r2SCAN meta-GGA run on LaThB4C2(11-26) surface (R-3m) finished: electron work function = 2.94 eV
r²SCAN+rVV10 run on Na2CdTe2 (Cmc21) finished: average volume per atom = 29.5 Å^3/atom
r2SCAN meta-GGA run on NiAg6Au17 (Immm) (remark: the magnetic order is undecided) finished: magnetic moment = 0.00 μ_B/atom
r2SCAN meta-GGA run on χ-WCo3(0001) surface (remark: on (0001), next to Co and W) finished: r2SCAN dissociative adsorption energy of NH3 (adjacent fragments) = -1.54 eV
r²SCAN+D4 run on hexagonal Ge2Sb2Te5(0001) surface finished: surface energy σ = 0.12 J/m^2
r²SCAN+rVV10 run on WO2F2 (P-1), (001) surface finished: surface energy σ = 0.43 J/m^2
band alignment in G0W0 (on r²SCAN's bands) run on SnMoO4F2 (P-1), (010) surface finished: G₀W₀ ionisation potential (IP) = 10.72 eV, one-shot GW electron affinity at the most stable facet = 5.87 eV
the study of doping limits (r²SCAN, against HSE06's band edges) run on CdSb2O6 (P42/mnm) finished: n-type doping limit below the conduction band minimum = -1.05 eV, lowest Fermi level attainable by p-type doping, referenced to the VBM = 1.91 eV
r²SCAN+rVV10 run on Zr2S(301) surface (Pnma) finished: electron work function = 3.74 eV
r²SCAN+rVV10 run on NaLa2Sb2TeSeI (P4/nmm) finished: magnetic moment = 0.00 μ_B/atom
r2SCAN meta-GGA run on LuCu (Cmcm), (111) surface finished: electron work function = 3.57 eV
DFT (PBEsol) run on KPtGa6(101) surface (P4/mmm) finished: surface energy σ = 0.76 J/m^2